Simulation summary

gaseous MnCl(CO)5⁺, doublet, cation of: pentacarbonylchloromanganese / r²SCAN-D4//ωB97X-D3(BJ) (remark: a ground state's spin is unsure) / electronic energy of the sextet relative to the doublet 1.46 eV